First-principles data

crystal; symmetry; case; method; average surface energy of the two slab faces [J/m^2]; tensile surface stress averaged over both faces and all in-plane directions [N/m]
SrMg₄Pd (100) surface; #51; terminated by Mg over Mg and SrMgPd and, on the other side, terminated by Mg over SrMgPd; r2SCAN; 0.81; 0.3